Calculated properties

crystal, symmetry, case, theory, remark, result
YSc2PtGa3Ge2(010), Amm2, 17.8 Å thick film, optB88-vdW, -, density of states N(E) averaged over approximately E_F ± 0.2 eV 0.369 states/eV per atom
NiCo2Se4, C2/m, -, LDA, -, density of states N(E) averaged over approximately E_F ± 0.2 eV 0.712 states/eV per atom
L12 Pt3In(311), Pm-3m, 7.2 Å thick film, PBEsol, -, density of states N(E) averaged over approximately E_F ± 0.2 eV 0.837 states/eV per atom
Zr3Ti2Ag, P4/mmm, -, LDA, -, density of states N(E) averaged over approximately E_F ± 0.2 eV 1.235 states/eV per atom
YAuSi(001), Pnma, 15.4 Å thick film, mBEEF, -, density of states N(E) averaged over approximately E_F ± 0.2 eV 0.508 states/eV per atom
NiVO4(001), C2/m, 12.0 Å thick film, r2SCAN, -, density of states N(E) averaged over approximately E_F ± 0.2 eV 0.178 states/eV per atom; DOS spin polarization near E_F 87.13 %; largest local spin magnetic moment μ_spin 0.973 Bohr magnetons
La3Pd2Sn4, C2/m, -, SOGGA, -, density of states N(E) averaged over approximately E_F ± 0.2 eV 0.570 states/eV per atom
Ni3Sb(100), I4/mmm, 3.7 Å thick film, HISS, -, density of states N(E) averaged over approximately E_F ± 0.2 eV 0.352 states/eV per atom
InAl8, I4/mmm, -, HSE06, -, density of states N(E) averaged over approximately E_F ± 0.2 eV 0.377 states/eV per atom
Pd2Ga2Al(11-20), P-3m1, 8.4 Å thick film, optPBE-vdW, doubtful, density of states N(E) averaged over approximately E_F ± 0.2 eV 0.422 states/eV per atom
Pt2Au3Ag2(100), C2/m, 9.5 Å thick film, PBEsol, -, density of states N(E) averaged over approximately E_F ± 0.2 eV 0.526 states/eV per atom
RuRh4(001), I4/m, 7.5 Å thick film, HSE06, -, density of states N(E) averaged over approximately E_F ± 0.2 eV 1.157 states/eV per atom
NbIr4Al5(110), P4/mmm, 6.3 Å thick film, r2SCAN+SOC, -, density of states N(E) averaged over approximately E_F ± 0.2 eV 0.586 states/eV per atom
Mg5La2Y, I4/mmm, -, HSE06, -, density of states N(E) averaged over approximately E_F ± 0.2 eV 0.698 states/eV per atom
Ni4Zn, R-3m, -, HISS, "doubtful: the cells may be in different spin or electronic states, so their differences needn't come from the stated change", density of states N(E) averaged over approximately E_F ± 0.2 eV 0.240 states/eV per atom; DOS spin polarization near E_F -15.80 %; largest local spin magnetic moment μ_spin 1.136 Bohr magnetons
NbW(111), Fd-3m, 7.4 Å thick film, HISS, -, density of states N(E) averaged over approximately E_F ± 0.2 eV 0.865 states/eV per atom
LuSn2(001), Cmcm, 4.3 Å thick film, HSE12, -, density of states N(E) averaged over approximately E_F ± 0.2 eV 0.144 states/eV per atom
ZrAuAl2(100), Cmcm, 10.2 Å thick film, rMS-RPBEl, -, density of states N(E) averaged over approximately E_F ± 0.2 eV 0.606 states/eV per atom
MnCu2Zn6(100), C2/m, 10.5 Å thick film, PBEsol, not the ground state, density of states N(E) averaged over approximately E_F ± 0.2 eV 0.430 states/eV per atom; DOS spin polarization near E_F -27.84 %; largest local spin magnetic moment μ_spin 3.098 Bohr magnetons
Nb8Au, I4/mmm, "(100) surface, 4.8 Å film", r2SCAN, -, density of states N(E) averaged over approximately E_F ± 0.2 eV 0.804 states/eV per atom
Sc2Ni2Zn, -, "(010) film, about 8 Å thick (on the ordered crystal's own axes), with Ir for the outermost Ni", PBEsol, -, density of states N(E) averaged over approximately E_F ± 0.2 eV 0.685 states/eV per atom
MnPtCuAl(110), F-43m, 4.2 Å thick film, vdW-DF-cx, doubtful, density of states N(E) averaged over approximately E_F ± 0.2 eV 0.576 states/eV per atom; DOS spin polarization near E_F -34.52 %
IrIn2, I4/mcm, "(101) surface, 12.8 Å film", HSE06, -, density of states N(E) averaged over approximately E_F ± 0.2 eV 0.378 states/eV per atom
MoGe2O6(001), C2/c, 7.9 Å thick film, r2SCAN, -, density of states N(E) averaged over approximately E_F ± 0.2 eV 0.185 states/eV per atom; DOS spin polarization near E_F 100 %; largest local spin magnetic moment μ_spin 0.569 Bohr magnetons